DFT results

We ran r2SCAN ΔSCF on r2SCAN+rVV10 geometries on an O atom (bonded to 3 Co of the surface) of adsorbed atomic O on bare Co(0001) (coverage 1.19 per nm²) (remark: not checked against measurements) and found that its shift in O 1s core ionisation energy (binding energy plus adsorbate-free surface work function) relative to oxygen attached to 2 H in H$_2$O gas is -5.68 eV, its O 1s binding-energy shift excluding final-state relaxation, with the pre-adsorption surface work function added (reference: O bonded to 2 H in gas-phase H$_2$O) is 0.73 eV and its relaxation contribution to the O 1s chemical shift relative to O bonded to 2 H in the free H$_2$O molecule, after addition of the adsorbate-free substrate's work function is -6.41 eV. When P21/c HfO$_2$ with 12.5% of the cations replaced by La and 6.25% by Mo (fully relaxed, single Hf$_{26}$La$_4$Mo$_2$O$_{64}$ SQS) is calculated with DFT (PBEsol) (remark: not checked against measurements; the monoclinic phase is strongly distorted), the energy relative to the polar o-phase (Pca2_1) is -29.1 meV per formula unit. When the O interstitial in zinc-blende aluminum arsenide (F$\bar{4}$3m) (defect charge -2, carrier-phonon scattering not included) is calculated with r2SCAN + T-matrix and Boltzmann transport (remark: this method missed its lab check on dopants that give free carriers; the defect's scattering is probably a little low), the κ$_{ph}$ (T = 300 K, n$_{def}$ = 1 × 10¹⁷ cm⁻³) is 100 W/(m K), the k$_L$ (300 K, defect conc. 1e18 cm⁻³) is 96.4 W/(m K), the phononic thermal conductivity at room temperature with 1 × 10¹⁹ defects per cubic centimetre is 74.0 W/(m K), the κ$_{latt}$(300 K) at a defect concentration of 1×10²⁰ cm⁻³ is 33.8 W/(m K) and the lattice part of the thermal conductivity at room temperature with 1 × 10²¹ defects per cm³ is 12.1 W/(m K). When C_Se in a puckered SnSe single layer without substrate is calculated with r2SCAN+rVV10 (remark: one charge is never the lowest in HSE06 (negative U); an unsure charge correction; such values missed their lab check), the E(−1/−2) - E$_{VBM}$ is 0.87 eV, the E$_{CBM}$ - E(−1/−2) is 0.52 eV and the defect level ε(-1/-2) with respect to the vacuum level is -3.78 eV. We ran HSE06 ΔSCF on r2SCAN geometries on substitutional Sb on the Si site in zinc-blende Si$_{0.5}$Ge$_{0.5}$ (F$\bar{4}$3m) (an ordered alloy, charge +1, atom: Ge with 3 Si at 2.39 Å and 1 Sb at 2.61 Å, 2.6 Å from the defect) (remark: such values missed their lab check; one k-point can split like atoms by about 0.3 eV) and found that its Ge 2p XPS chemical shift relative to the defect-free host is 0.53 eV. We ran transition-state theory on optB88-vdW//r2SCAN+rVV10 on the reaction [C2H3O2]* + HfCp2Cl2 → Cl* + [C2H3O2]Hf(C5H5)2Cl* (HfCp2Cl2 = dichlorobis(cyclopentadienyl)hafnium) at a full inhibitor layer of acetic acid (bound by AcOH → C2H3O2* + ½ H2; 7.4 per nm²), less one molecule per cell, on clean W(110) (surface cell area 1.48 nm², p = 10 Pa) (remark: not checked against measurements; a structure isn't fully relaxed; an upper limit; from a constrained structure, not a true saddle; the final products' energy is unknown; the true top may be higher; with estimated vibrations) and found that its common logarithm of the net per-site reaction rate in s⁻¹ at 150 °C, competition from other reactions ignored is -19.6, its common logarithm of the net per-site reaction rate in s⁻¹ at 250 °C, competition from other reactions ignored is -16.2 and its common logarithm of the net per-site reaction rate in s⁻¹ at 350 °C, competition from other reactions ignored is -13.9. When a vacancy–vacancy defect pair (V$_{\mathrm{O}}$–V$_{\mathrm{Si}}$) in orthorhombic Si$_2$N$_2$O (disilicon dinitride oxide) (Cmc2$_1$) (charge -1, spin 1/2, about C1 symmetry, nucleus: N with 2 Si at 1.63 Å, 3.05 Å from the atom with the most spin) is calculated with r2SCAN on HSE06 geometries (remark: the sign means little, as η is near 1), the ¹⁴N quadrupole coupling constant e²qQ/h is 0.78 MHz. When interstitial As in C (Fd-3m) (in the growth that favours it most, with chemical potentials relative to the elements of 0 eV for As) is calculated with r2SCAN with HSE06 band edges (remark: a lower state may be missing; not converged with the cell's size; not checked against measurements), the E$_{form}$ at the VBM (q = +1) is 18.41 eV and the formation energy for E$_F$ in the middle of the band gap is 21.06 eV. When N on P's site in zinc-blende GaP (F-43m) (neutral) is calculated with HSE06 hybrid DFT, the N self-force constant (same in all directions) is 12.9 eV/Å². We ran RPBE on r2SCAN geometries on substitutional magnesium on an tungsten site in a-WN (unweighted average over sites) (remark: not checked against measurements; a learned potential made the glass; only 2 sites gave a value; sites were chosen for an easy hop of the host's atom) and found that its binding energy with an adjacent tungsten vacancy, positive when binding is favorable is 0.13 eV. When the (11-20) surface of α (corundum, R-3c) Al2O3 (with water at a chemical potential of -1.5 eV from a free molecule's energy at 0 K, lowest termination found) is calculated with r2SCAN+rVV10 (remark: this method missed its lab check), the surface energy is 1.91 J/m². We ran PW6B95-D3(BJ)//ωB97X-D3(BJ) on the gas-phase oxidative addition Ni(PF3)3 + HI → NiHI(PF3)3 (remark: the same calculation in ωB97M-V missed its lab check on transition metals' reaction enthalpies; the path may end in a higher isomer of the product) and found that its enthalpy change from reactants to products at 298 K is -68.5 kJ/mol.